## Ba24GeSi7O40 (I-4m2)
r2SCAN0 results
density: 5.86 g/cm³
energy above competing phases: 1 meV/atom